With BEEF-vdW, we obtain for rhombohedral Ga5N2P3 [No. 160] a volume per atom of 17 A^3/atom.
With DFT-HSE06, we obtain for tetragonal BrClLi2 [No. 115] a volume per atom of 23 A^3/atom.